DFT results

* LuSi [Cmcm]: r2SCAN (remark: not checked against measurements) resistivity–mean free path product for transport along a, constant-λ approximation 46.6 ×10⁻¹⁶ Ω m², resistivity–mean free path product for transport along b, constant-λ approximation 31.3 ×10⁻¹⁶ Ω m², resistivity–mean free path product for transport along c, constant-λ approximation 7.46 ×10⁻¹⁶ Ω m², directionally averaged resistivity–mean free path product, constant-λ approximation 16.0 ×10⁻¹⁶ Ω m²
* one Ti atom in Ru(0001) (substitutional site, top surface layer): BEEF-vdW on rescaled rev-vdW-DF2 geometries (remark: the same calculation in rev-vdW-DF2 missed its lab check on pure metals) Ti_Ru defect formation energy with chemical potentials from solid Ti and solid Ru -1.37 eV, E_segr from a like site at 4.2 Å depth to this site (negative if exothermic) -0.39 eV
* reaction N2* → 2 N* on Al-terminated Al3Ti(110): optB88-vdW//rev-vdW-DF2 (remark: the same calculation in rev-vdW-DF2 missed its lab check) forward activation barrier from the adsorbed reactant 0.25 eV, transition-state energy referenced to the vapor-phase reactant -0.54 eV
* wurtzite GaN [P63mc], Al on Ga's site next to interstitial F, charge +1, atom: F with 1 N at 1.54 Å and 1 Al at 1.79 Å, part of the defect: HSE06 ΔSCF on r2SCAN geometries (remark: such values missed their lab check, which had only other elements) F 1s core-level binding energy shift relative to substitutional F on the N site in charge state +2 0.19 eV
* scandium at the Σ5 (310)[001] symmetric tilt grain boundary in fcc copper, 1 solute atom per 0.81 nm²: PBEsol (remark: the same calculation in r2SCAN missed its lab check) segregation energy at the preferred site with respect to the substitutional position in bulk Cu (negative = exothermic) -1.42 eV
* AlN(0001) surface with 3/4 ML NH2 and 1/4 ML NH3 atop Al, after substitution of Cl for 6.0 NH2 per nm², reaction NH2(surface) + 1/2 Cl2(g) → Cl(surface) + 1/2 N2(g) + H2(g), cell area 1.00 nm²: HSE06//r2SCAN+rVV10 (remark: not checked against measurements; a rebuilt layer, which a real surface needn't reach; the polar slab has an unscreened field) avg. reaction energy, zero to current coverage -0.78 eV
* Cl-substituted H:Si(100)-(2×1) (0.8 Cl/nm² replacing H, originally one H per dimer atom), recoil ejection of SiCl from the surface, recoil: 9.692 eV to whole SiCl, direction: outward normal, Si-Si bonds to surface: 3, depth of group's Si below highest atom: 1.94 Å, cell: 1.18 nm², temperature: 0 K, one trajectory: r2SCAN molecular dynamics highest force resisting detachment of SiCl from the surface 4.61 eV/Å, upward displacement of the SiCl at maximum restoring force 1.17 angstrom, ejection angle from the surface normal as the SiCl clears the surface 42 °, E_trans,∥(SiCl) on clearing the surface 0.43 eV, internal kinetic energy E_kin,int of SiCl on clearing the surface 0.65 eV, kinetic energy in the slab upon escape of the SiCl species 0.95 eV
* the gas-phase dissociation Si(iBu)Cl2⁻ → SiCl2 + iBu⁻: ωB97M-V//ωB97X-D3(BJ) (remark: not checked against measurements) ΔE of dissociation at 0 K 4.07 eV
* amorphous In-Ga-Zn-O (In:Ga:Zn = 1:2:1), O atom (bonded to 1 In, 1 Ga and 1 Zn; 1.69 Å from the defect) at interstitial H (charge -1; as a hydroxyl; nearest metals Zn at 2.3 Å, Zn at 2.4 Å, Ga at 2.5 Å, In at 2.7 Å and In at 3.0 Å): HSE06 on r2SCAN geometries (remark: such values missed their lab check; a learned potential made the glass; metals trap two of the electrons, and in HSE06 such forms are almost never as stable as charge +1) nuclear quadrupole coupling constant C_Q of ¹⁷O 5.72 MHz
* Ir(MeCp)(chd) adsorbed on Ir(111) precovered with 1.2 (MeCp) per nm², 1.61 nm² cell, chd: 1,3-cyclohexadiene: optB88-vdW//rev-vdW-DF2 (remark: the same calculation in rev-vdW-DF2 missed its lab check on clean surfaces) E_ads (negative if bound) -1.13 eV
* TiCl2(O2CH)⁺ + Cl dissociation channel of the isolated, rearranged TiCl3(O2CH)⁺ ion: ωB97M-V//ωB97X-D3(BJ) (remark: not checked against measurements) ΔE of dissociation at 0 K 0.88 eV
* hydrogenated amorphous silicon carbonitride (SiCN:H) with 21% H (modelled as Si46N32C26H28), one Cl2 molecule, at one cell's lowest site, centred 2.22 Å from the nearest atom of the undisturbed glass, closest contact Cl to H 2.02 Å: PBE0-D3(BJ) on r2SCAN+rVV10 geometries (remark: not checked against measurements; the glass is a bond-switching model; for the intact gas, which may also react with the glass; the gas is partly an ion, which semilocal DFT favours) E_sol (vs. free gas, < 0 if bound) -0.22 eV
* bare Cu2O(111), ordered monolayer of the phosphonic acid C6H7O3P (R-PO(OH)2 → RPO3H* + H*, R = phenyl, H* on a surface anion): optB88-vdW on rev-vdW-DF2 geometries (remark: this kind of calculation missed its lab check; a non-stoichiometric surface may be more stable; at one density or more, not every molecule is bonded to the surface; at one density or more, protons moved, so the layer isn't quite the equation's product; at one density or more, includes a rearrangement of the surface) more stable of the coverages 3.23 and 4.84 by energy per molecule 3.23 molecules/nm²
* InGaZnO4 [P2/m], nitrogen-silicon pair (N_O–Si_Ga), Ga and Zn ordered in rows, charge 0, C1 symmetry, local vibrational mode: the 3rd highest of 4, mainly a stretch of O-Si: HSE06 at r2SCAN's lattice (remark: its lab check passed, but had no case like this) mode frequency (harmonic) 799 cm⁻¹
* an isolated pair of neutral Sr and Mo atoms, lowest electronic state found, head-on collision, by centre-of-mass energy: scalar-relativistic PBE0 (remark: not checked against measurements) closest-approach distance at 1000 eV 0.651 angstrom, closest-approach distance at 3000 eV 0.4655 angstrom
* 3C-SiC, iron at the silicon position (Fe_Si), net charge: -1, number of unpaired electrons: 5: r2SCAN off-center displacement of Fe 0.00 angstrom